According to optB88-vdW on rev-vdW-DF2 geometries, an ordered monolayer of the alcohol C4H10O (R-OH → RO* + ½ H2, R = butyl) on pristine Au(111) (grafting density 3.92 molecules/nm², 2 per simulation cell) (remark: not checked against measurements; without the herringbone reconstruction) has a grafting energy per molecule from the vapour onto the ungrafted surface (favourable when negative) of 0.44 eV. At the r2SCAN+rVV10//rev-vdW-DF2 level, the dissociation of adsorbed HCOOH into adsorbed CHOH and O on Mo(110) at an EtCp precoverage of 2.3 nm⁻² (A = 1.75 nm²) (remark: not checked against measurements) shows a reaction energy with each species adsorbed separately of -1.33 eV. According to DFT-HSE06, a near-interface H_i at the GaN(0001)/HfO2 interface (1.2 Å into the GaN from interface 1, the Ga face, (0001), of GaN against HfO2, bonded to 1 N at charge +1, bonded to 1 Ga + 1 Hf at charge -1) (remark: one site in one model; its depth differs with its charge; this method missed its lab check) has a +1/-1 trap level above the GaN valence band edge of 2.01 eV, an E_C − E_t (+1/-1, GaN) of 1.20 eV, a (+1/-1) charge transition level above the a-HfO2 VBM of 3.07 eV and a conduction band minimum of amorphous HfO2 minus the (+1/-1) charge transition level of 2.48 eV. According to DFT-HSE06, interstitial Ir (Ir_i) in cubic gallium arsenide (charge-state-specific ground-state geometry) (remark: the spin is unsure) has a change in charged-state formation energy at E_F = VBM, q = +1, hydrostatic ΔV/V = -1.5% of 132 meV, a change in charged-state formation energy at E_F = VBM, q = +1, hydrostatic ΔV/V = +1.5% of -126 meV, a strain-induced change in formation energy of the defect in charge state +1 with the Fermi level at the valence band maximum, most favourable orientation, (001) biaxial strain of -2% of 164 meV, a strain-induced change in formation energy of the defect in charge state +1 with the Fermi level at the valence band maximum, most favourable orientation, (001) biaxial strain of +2% of -140 meV, an E_form(ε = -1%) − E_form(ε = 0), uniaxial σ ∥ [110], q = +1, E_F = E_V, lowest-energy orientation of 52 meV and an E_form(ε = +1%) − E_form(ε = 0), uniaxial σ ∥ [110], q = +1, E_F = E_V, lowest-energy orientation of -58 meV. At the DFT-HSE06 level, a substitutional Ag impurity at the Zn site adjacent to the Zn vacancy (AgZn–VZn) in wurtzite zinc oxide (charge +1, spin 1, about C1 symmetry, nucleus: O with 3 Zn at 1.96 to 2.00 Å and 1 Ag at 2.25 Å, 6.22 Å from the atom with the most spin) (remark: the ground state is unsure) shows an isotropic ¹⁷O hyperfine constant A_iso of -19.2 MHz, an electron–nuclear dipolar coupling constant T for ¹⁷O (A∥ = A_iso + 2T) of -13.3 MHz, a ¹⁷O quadrupole coupling constant of -4.40 MHz, an EFG asymmetry parameter η of 0.03, a Voronoi spin population of the atom of 0.162 electrons and a N_s↑ − N_s↓ in the atom's PAW sphere of 0.006 electrons. At the r2SCAN+rVV10 level, a short-circuited VN(111)/Al0.86Sc0.14N(0001)/VN(111) capacitor with a wurtzite film and V-terminated electrodes (thickness 8 cation layers, zigzag-chain ordering of the minority cation, B1-VN strained to the film's in-plane lattice, single domain, abrupt interfaces, P pointing from the first layer to the last) (remark: not checked against measurements) shows an out-of-plane polar offset Δz(cation–anion) at cation plane 1 of 0.60 Å, an out-of-plane polar offset Δz(cation–anion) at cation plane 2 of 0.57 Å, an out-of-plane polar offset Δz(cation–anion) at cation plane 3 of 0.58 Å, an out-of-plane polar offset Δz(cation–anion) at cation plane 4 of 0.58 Å, an out-of-plane polar offset Δz(cation–anion) at cation plane 5 of 0.57 Å and an out-of-plane polar offset Δz(cation–anion) at cation plane 6 of 0.58 Å. According to r2SCAN on HSE06 geometries, a substitutional W impurity at the Hf site (WHf) in polar orthorhombic hafnium oxide [Pca21] (charge -1, spin 3/2, about C1 symmetry, nucleus: Hf with 7 O at 2.05 to 2.22 Å, 3.4 Å from the atom with the most spin) (remark: hardly checked against measurements for such a metal; the electron may be partly the host's own; the isotropic part lacks core polarization) has an isotropic component of the ¹⁷⁷Hf hyperfine tensor of 9.10 MHz and an axial part (A∥ − A_iso)/2 of the ¹⁷⁷Hf hyperfine tensor of -0.21 MHz. At the HSE06 ΔSCF level, an N atom (bonded to 3 Si at 1.74 to 1.82 Å; 3.4 Å from the defect's centre; 0.7 Å into the amorphous Si3N4 from the interface) at an N vacancy (charge -1; 1.2 Å into the amorphous Si3N4 from the interface) in a stack of Si3N4 on Si(111) (remark: atoms' shifts narrowly missed their lab check; one small model of the interface) shows a N 1s CLS vs. the same atom with the defect absent of -0.86 eV. According to DFT-PBEsol, the band of the bend of OH bonded to Si (mixed with the rock of CH3 bonded to N; the higher in wavenumber of 2 such; one mode per cell) at the reacting site after the step O-HfCl3* + MeNH2 → O-HfCl2(NHMe)* + HCl (earlier: HfCl4 binds at O-H and loses Cl as HCl) on SiO2(101) (α-cristobalite, 4.9 single silanols/nm²) (simulation cell of 1.6 nm²) (remark: not checked against measurements; another conformer than in r2SCAN+rVV10; the product may have lower forms; rough, from few k-points) has an integrated IR absorption intensity per cell, summed over both in-plane polarisations of 39 km/mol. According to DFT-r2SCAN, an O atom (bonded to 1 In, 1 Ga and 1 Zn at 1.88 to 2.12 Å) in amorphous In-Ga-Zn oxide (In:Ga:Zn = 2:3:1) (defect-free, quenched sample 3) (remark: such values missed their lab check; a learned potential made the glass) has a NQCC C_Q for ¹⁷O of -3.60 MHz and an EFG asymmetry parameter η of 0.85. At the DFT-r2SCAN level, hydrogen interstitial defect in amorphous In-Sn-Zn oxide of metal composition In:Sn:Zn = 4:1:1 (mean across sites, E_F at CBM, reservoir ½H2) (remark: a learned potential made the glass; not checked against measurements) shows a formation energy of the defect in the +1 charge state of -1.28 eV and a defect formation energy for q = -1, with only the hydride counted at q = -1 of 1.69 eV. At the r2SCAN-D4/SMD//B3LYP-D4 level, the aqueous oxidation of the Si-H bond of Si-H at a corner of a ten-atom cage cut from silicon and capped with H, as on a (111) face (a cluster model of silicon) by ClO⁻ (3 additional explicit water molecules, 1 M etchant, single-step oxidation, alternative to the lowest pathway found) (remark: this method missed its lab check; only the oxidant's O transfer was searched, and its Cl transfer may be much faster) shows a Δ‡G at 25 °C (greatest increase from the reactants or any preceding local minimum) of 49.4 kJ mol⁻¹. According to DFT-r2SCAN, Ge on Zn's site in MgZn7Se8 [F-43m] (an ordered alloy, on the 4b site with 4 Se neighbours at a mean 2.47 Å) has a shortest Ge–Se separation, defect charge +2 of 2.40 Å and a magnitude of the Ge displacement from its lattice site for defect charge +2 of 0.01 Å. According to r2SCAN on HSE06 geometries, Si on C's site next to Ti on Si's site in 4H-SiC [P63mc] (4H polytype, charge +1, spin 1/2, on the quasi-cubic site of C and the quasi-cubic site of Si, about C3v symmetry, nucleus: C with 3 Si at 1.86 to 1.90 Å and 1 Ti at 1.97 Å, 3.02 Å from the atom with the most spin, mean of 3 alike) has a Voronoi spin population of the atom of 0.040 electrons. At the RPBE//rev-vdW-DF2 level, Cl(ads) on tetragonal WSi2(112) with Si termination and 12.1 F(ads) per nm² already present (A = 1.24 nm²) (remark: the same calculation in rev-vdW-DF2 missed its lab check on clean surfaces; the surface itself rearranges; the layer rearranges into a higher form than its reference, and a lower one may exist; the layer has a lower arrangement that the search missed; the search may have missed a lower arrangement of the layer; may include a further rebuilding of the surface) shows an E_ads (negative if bound) of -2.43 eV and a change in E_ads with respect to the pristine surface (positive = less strongly bound) of 1.06 eV. At the binary-encounter-Bethe (BEB) theory on G0W0 levels//ωB97X-D3(BJ) level, gaseous TaH2F2 (name: difluorodihydridotantalum) (remark: not checked against measurements) shows a total electron-impact ionization cross section at 70 eV of 7.88 Å², a total electron-impact ionization cross section at 100 eV of 7.92 Å², a total electron-impact ionization cross section at 200 eV of 6.68 Å², a total electron-impact ionization cross section at 500 eV of 4.16 Å² and a total electron-impact ionization cross section at 1000 eV of 2.59 Å². According to HSE06-D3(BJ)//r2SCAN+rVV10 with a ωB97M-V cluster correction, the etch step (*Ge)2GeH2 + H(g) → (*Ge)GeH3 + *Ge• (H• breaking the Ge-Ge back bond; once the site has reacted with 1 H2) on (100) germanium with a 2×1 dimer reconstruction and every dimer atom singly H-terminated (in-plane cell area of 1.28 nm²) (remark: not checked against measurements) has a ΔE (separated reactants → product) of -1.10 eV. At the DD-RSH-CAM level, a substitutional vanadium impurity at the Al site in GaAlSb2 [P-4m2] (atomically ordered alloy) shows a shortest V–Sb separation, defect charge 0 of 2.69 Å, a magnitude of the V displacement from its lattice site for defect charge 0 of 0.05 Å, a shortest V–Sb separation, defect charge -1 of 2.73 Å and a magnitude of the V displacement from its lattice site for defect charge -1 of 0.16 Å. At the DFT-r2SCAN level, an O atom (bonded to 3 In and 1 Ga; 3.10 Å from the defect) at interstitial H (charge +1; as a hydroxyl; nearest metals In at 2.4 Å, In at 2.6 Å, In at 2.6 Å, In at 2.8 Å and In at 2.9 Å) in amorphous In-Ga oxide (In:Ga = 3:1) (remark: not checked against measurements; a learned potential made the glass; without the cell's charged background, about 0.2 eV higher per unit of positive charge; with the core hole its sign may differ) shows an initial-state O 1s core-level binding energy shift relative to the O average in the defect-free film of 1.03 eV and an initial-state O 1s core-level binding energy shift relative to the same atom in the defect-free structure of 0.19 eV. According to ωB97X-D3(BJ), gaseous RhH(C2H4)CpF has a dipole moment of 4.79 D. According to transition-state theory on RPBE//r2SCAN+rVV10, the reaction Te(C2H5)2(g) → TeC2H5* + C2H5* (dissociative adsorption; TeC2H5 goes to the In atom and C2H5 to the As atom) at two bonded surface atoms (bare In and bare As) on clean (110) face of InAs (surface supercell of 1.57 nm²) (remark: r2SCAN+rVV10 missed its lab check on barriers) has a log10 of the rate coefficient in s⁻¹ for crossing the barrier out of the adsorbed state at 400 °C of 2.2. According to RPBE, tantalum carbide (TaC) [Fm-3m] (under (110)[1-10] shear, all other stress components relaxed) (remark: past the first instability in r2SCAN) has a shear component of the Cauchy stress at an imposed shear strain of 10.5% of 26.6 GPa, a shear component of the Cauchy stress at an imposed shear strain of 14% of 31.8 GPa, a shear component of the Cauchy stress at an imposed shear strain of 17.5% of 34.5 GPa, a shear component of the Cauchy stress at an imposed shear strain of 19.4% of 34.8 GPa, a shear component of the Cauchy stress at an imposed shear strain of 21% of 34.6 GPa and a shear component of the Cauchy stress at an imposed shear strain of 22.8% of 33.9 GPa. At the r2SCAN on HSE06 geometries level, a substitutional Ge impurity at the Zr site adjacent to the O vacancy (GeZr–VO) in monoclinic zirconia [P21/c] (charge +1, spin 1/2, on the O site with 3 Zr at a mean 2.09 Å, about C1 symmetry, nucleus: O with 3 Zr at 2.10 to 2.20 Å, 2.45 Å from the atom with the most spin) (remark: this charge is never the stable one; in a test radical the isotropic part was over 25% off the all-electron value) shows an isotropic ¹⁷O hyperfine constant A_iso of -25.1 MHz and an electron–nuclear dipolar coupling constant T for ¹⁷O (A∥ = A_iso + 2T) of -6.39 MHz. At the DFT-r2SCAN level, an O atom (bonded to 3 Ga; 3.48 Å from the defect) at an O vacancy (charge +2; the missing O was bonded to 3 Ga; nearest metals Ga at 1.9 Å, Ga at 2.4 Å, Ga at 2.7 Å, Ga at 3.0 Å and Ga at 3.2 Å) in Ga2O3 with an amorphous structure (remark: such values missed their lab check; a learned potential made the glass) shows a NQCC C_Q for ¹⁷O of 5.11 MHz and an EFG asymmetry parameter η of 0.82. According to DFT-r2SCAN, zirconium nitride (ZrN) [Fm-3m] (under uniaxial tension along [111], all other stress components relaxed) (remark: this method missed its lab check; in r2SCAN an instability sets in before the peak) has an ideal strength in tension (first peak of the true stress vs. strain curve) of 94.1 GPa and a ratio of theoretical strength to Young's modulus (σ_th/E) of 0.288. At the optB88-vdW on rev-vdW-DF2 geometries level, an ordered monolayer of the alkyne C8H6 (R-C≡CH → RCC* + ½ H2, R = phenyl) on pristine Pt(111) (grafting density 3.75 molecules/nm², 1 per simulation cell) (remark: this kind of calculation missed its lab check; such changes were mostly too negative; noisy by about 0.05 eV) shows a ΔΦ of -2.40 eV. According to PBEsol on rescaled r2SCAN geometries, an excess nitrogen atom in a-Ru70Ta30 (mean over sampled cells, zero-point vibrations neglected) (remark: not checked against measurements; for H in metallic glasses such barriers are mostly above the measured ones; a learned potential made the glass) has an E_a for permeation from N2(g) per atom of 0.26 eV. At the DFT-r2SCAN level, N on O's site in amorphous In-Zn oxide (In:Zn = 5:1) (at an O site originally bonded to In at 2.04 Å, In at 2.07 Å, In at 2.11 Å) (remark: a learned potential made the glass; not checked against measurements, and a related check on crystals missed; the RPA puts such levels lower in energy; one site in one model; includes a lasting rearrangement of the glass) shows a (+/-) transition level below the conduction band of -0.15 eV. At the DFT-HSE06 level, the Ni adatom on freestanding monolayer 2H-MoS2 under 2% biaxial tensile strain shows a highest thermodynamically stable charge state of 1 e and a stable charge state, min. of 0.00 e. At the DFT-PBEsol level, a single adatom of W on the Cu(100) substrate capped with one pseudomorphic Pd layer (remark: the same calculation in r2SCAN+rVV10 missed its lab check on metal adatoms; the adatom is metastable, as it's lower once it enters or rearranges the surface; the adatom is partly embedded, or the surface buckles under it; the added element's arrangement is assumed) shows an adsorption energy referenced to the isolated gas-phase atom (negative if bound) of -6.030 eV. At the transition-state theory with Eckart tunneling on PW6B95-D3(BJ)//ωB97X-D3(BJ) level, the gas-phase ligand exchange Rh(EtCp)(cod) + AlCl3 → Rh(cod)Cl + Al(EtCp)Cl2 (cod: 1,5-cyclooctadiene) (remark: not checked against measurements; in ωB97M-V at 300 °C it's limited by the products' separation, so only an upper bound; overstated, as the saddle lies below the reactants) shows a log₁₀ of the second-order rate constant (cm³ molecule⁻¹ s⁻¹) in the infinite-pressure limit at 100 °C of -23.9, a log₁₀ of the second-order rate constant (cm³ molecule⁻¹ s⁻¹) in the infinite-pressure limit at 200 °C of -20.5, a log₁₀ of the second-order rate constant (cm³ molecule⁻¹ s⁻¹) in the infinite-pressure limit at 300 °C of -18.3 and a log₁₀ of the second-order rate constant (cm³ molecule⁻¹ s⁻¹) in the infinite-pressure limit at 400 °C of -16.7. At the rev-vdW-DF2 level, Cl loss from adsorbed NiCl2 to give NiCl* and Cl* on the Al/Ni termination of NiAl(110) after preadsorption of 5.3 C2H5/nm² (A = 0.94 nm²) (remark: this method missed its lab check on clean surfaces' barriers; an adsorbed state may be short-lived; the layer rearranges into a lower form than its reference; the layer has a lower arrangement that the search missed; the saddle has no imaginary mode on a rigid slab; counts from the reactant's rearranged layer; the top may be too high, as its layer is in a higher form than the reactant's) shows a reverse activation barrier from the separately adsorbed products of 1.04 eV.